Computed values

[r²SCAN+rVV10] La3IrBr3 (space group No. 214): formation energy = -1.70 eV/atom